DFT results

Formula & System & Method & Remark & Result \\
\hline
model SiOCH: methylated a-SiO₂, 2.8 Si-CH₃ nm⁻², 1.4 OH nm⁻² & chlorotrimethylsilane adsorbed, in-plane cell area 1.45 nm² & ωB97M-V//r²SCAN+rVV10 & not checked against measurements; one patch of a glass that a learned potential made; the slab may have a lower form & molecular adsorption energy (negative if bound) -0.64 eV \\
aqueous half-reaction [RuF2(OH)2(H2O)2] + e⁻ ⇌ [RuF2(OH)2(H2O)2]⁻ & - & ωB97M-V/SMD//B3LYP-D4 with 12 explicit outer waters & the method's mean absolute error on like measurements is 0.19 V & standard potential E° vs. SHE 0.69 V \\
Al-doped polar orthorhombic HfO₂ (Pca2₁) with Al on 6.25% of cation sites, compensating vacancies on 1.56% of O sites, and the dopants filling adjacent cation planes normal to b in turn & Hf₃₀Al₂O₆₃ supercell, cell shape and volume relaxed to zero stress & r²SCAN+rVV10 & - & mean qB(Al) 2.59 e; mean qB(Hf) 2.73 e; mean qB(O) -1.38 e \\
reaction TiCl(NH₃)(g) + e⁻ → TiCl⁺(g) + NH₃(g) + 2e⁻ & - & ωB97M-V//ωB97X-D3(BJ) & not checked against measurements; a ground state's spin is unsure & thermodynamic threshold energy at 0 K 7.94 eV \\
decomposition of surface-bound CH₃CO to surface-bound CH₂CO and hydrogen adatom on Ir(211) & - & harmonic transition-state theory on RPBE//rev-vdW-DF2 & - & base-10 logarithm of the forward reaction rate constant in s⁻¹ at 200 °C 2.2; base-10 logarithm of the forward reaction rate constant in s⁻¹ at 300 °C 4.0; base-10 logarithm of the forward reaction rate constant in s⁻¹ at 400 °C 5.3; log10(k_rev/s⁻¹) at 300 °C, per site at unit coverages 3.8 \\
Si–N scission by H₃PO₄(aq) at Si(OH)₂-NH in cyclo-Si(OH)₂NH(SiH₂NH)₂ (Si3N4 cluster model) & microsolvated by 3 extra waters, 1 mol/L etchant, associative route & ωB97M-V/SMD//B3LYP-D4 & this method missed its lab check; ωB97M-V's Si-N barriers are far below those from measured etch rates & Gibbs free energy barrier at 25 °C (largest rise from the reactants or any preceding minimum) 30.3 kJ/mol; log10 of the Eyring rate constant per bond (s⁻¹) at 25 °C and 1 M etchant 7.5; log k2 (Eyring, per bond, k2 in M⁻¹ s⁻¹, 25 °C, infinite dilution) 7.5 \\
P42/nmc tetragonal HfO₂, Gd on 12.5% of cation sites, compensating O vacancies on 3.12% of O sites & film constrained in plane to the (111) net of the polar phase, biaxially strained by -2%, own lowest-energy orientation, alloy modeled by one Hf₂₈Gd₄O₆₂ SQS & r²SCAN+rVV10 & the tetragonal cell is distorted, and is tetragonal only on average & mean qB(Gd) 2.21 e; mean qB(Hf) 2.73 e; mean qB(O) -1.38 e \\
Al2O3 on In-terminated InAs(001) & O atom (bonded to 1 Al at 1.80 Å and 2 In at 2.05 to 2.13 Å; 0.2 Å into the InAs from the interface) in a stack & HSE06 hybrid DFT & one small model of the interface & ground-state intrinsic atomic orbital (IAO) charge on the oxygen atom -0.85 e \\